First-principles data

formula & functional & remark & result \\
\hline
reaction Ti(CH3)Cl3* + SiCl3* → Ti(CH3)Cl2* + SiCl4* on Si-terminated C49-TiSi2(021) (axes a < c < b) & harmonic transition-state theory on rev-vdW-DF2 & this method missed its lab check on barriers; an adsorbed state has a lower form, perhaps behind a barrier; the path may rise further; only an estimate, as no saddle converged; further bonds break past the saddle & lg(k_f/s⁻¹) at 200 °C, site-normalised, unit coverages 9.7; lg(k_f/s⁻¹) at 300 °C, site-normalised, unit coverages 10.1; lg(k_f/s⁻¹) at 400 °C, site-normalised, unit coverages 10.4 \\
surface decomposition of HCN* to CN* + H* on the Al termination of Ni2Al3(10-11) & harmonic transition-state theory on rev-vdW-DF2 & this method missed its lab check on barriers & log10 of the forward rate coefficient in s⁻¹ at 200 °C -0.1; log10 of the forward rate coefficient in s⁻¹ at 300 °C 2.3; log10 of the forward rate coefficient in s⁻¹ at 400 °C 4.0; log10 k_b (s⁻¹ per site, unit coverages) at 300 °C 5.3; log10 of the reaction probability per incident gas molecule at 300 °C 0.0 \\